At the r²SCAN+rVV10 level, the reaction AlI2* + F* → Al vacancy + AlFI2(g) at a top Al atom (originally bonded to 5 F) on α-AlF3(01-12) at its fivefold-coordinated site (surface area of 1.92 nm² per cell) (remark: not checked against measurements; a state may be metastable) shows an E_des of the etch product of 4.03 eV.
At the RPBE//r²SCAN+rVV10 level, the reaction Hf(HCOO)4* → Hf vacancy + Hf(HCOO)4(g) at a top Hf atom (originally bonded to 4 O and 3 Cl) on chlorinated m-HfO2(-111) with 9.2 Cl/nm² (surface area of 1.31 nm² per cell) (remark: not checked against measurements; includes the strain of a crowded layer; may include a rearrangement of the surface) shows an E_des of the etch product of 0.82 eV.
At the r²SCAN+rVV10 level, the reaction Al(HCOO)* + 2 F* → Al vacancy + AlF2(HCOO)(g) at a top Al atom (originally bonded to 3 O and 3 F) on fluorinated α-Al2O3 (0001) surface with an F coverage of 15.3 nm⁻² (surface area of 1.37 nm² per cell) (remark: not checked against measurements) shows an E_des of the etch product of 3.88 eV.
At the RPBE//r²SCAN+rVV10 level, the reaction Zr(C2H5)* + 3 F* → Zr vacancy + ZrF3(C2H5)(g) at a top Zr atom (originally bonded to 6 F) on β-ZrF4(100) (1.54 nm² cell) (remark: not checked against measurements) shows an E_des of the etch product of 0.50 eV.